Computed values

| Formula | Space group | Case | Theory | Remark | Calculated energy band gap [eV] |
|---|---|---|---|---|---|
| In12RuV3O28 | #8 | - | hybrid DFT (HSE06) | - | 2.4 |
| ordered Mg2Sn0.0625Si0.9375 | #229 | - | r2SCANh | - | 0.7 |
| CoNbO4 | #109 | - | hybrid DFT (HSE06) | - | 3.3 |
| CsDyMo2O8 | #13 | - | hybrid DFT (HSE06) | 4f levels left out | 5.0 |
| RbHfTiN3 | #63 | - | hybrid DFT (HSE06) | - | 2.0 |
| Zr3Mo8SiO32 | #1 | no spin | r2SCANh | - | 3.9 |
| MgAs4 | P41212 | - | hybrid DFT (HSE06) | - | 1.4 |
| CrSI | #59 | - | hybrid DFT (HSE06) | - | 1.4 |